Computed values

Q: What does PBE+D4 give for Br substituting for S in wurtzite ZnS (P63mc) (1 in 18) (remark: doubtful: it includes the strain energy of another functional's geometry)?
A: The ΔE_sub is 2.1 eV.

Q: What does DFT (r2SCAN) give for P_As in ThCr2Si2-type BaRu2As2 (I4/mmm, No. 139) (1-in-10 replacement) (remark: doubtful: it includes the strain energy of another functional's geometry)?
A: The ΔE_sub is -0.6 eV.

Q: What does DFT (r2SCAN) give for Cl_S in MgSn2SSe2 (P-3m1, No. 164) (1-in-4 replacement) (remark: doubtful)?
A: The ΔE_sub is 0.4 eV.

Q: What does PBE+D3(BJ) give for Nb_Zr in ZrPtS4 (P3m1, No. 156) (1-in-4 replacement)?
A: The ΔE_sub is 1.8 eV.

Q: What does DFT (LDA) give for O substituting for N (next to 2 Hf and 4 Ti) in HfTi5N6 (P-1) (1 in 12) (remark: doubtful: it includes the strain energy of another functional's geometry)?
A: The ΔE_sub is -1.3 eV.

Q: What does DFT (r2SCAN) give for Sb_Te in ZnTe (1-in-16 replacement) (remark: doubtful: it includes the strain energy of another functional's geometry)?
A: The ΔE_sub is 1.7 eV.

Task: estimate the MACE-MPA-0 (machine-learned potential) result for Sb_S in Ag2S (Cmcm, No. 63) (1-in-8 replacement).
Answer: ΔE_sub 0.8 eV

Q: What does DFT (PBEsol) give for Ni_Co in CoCuSi4 (R-3m, No. 166) (1-in-4 replacement)?
A: The ΔE_sub is 0.5 eV.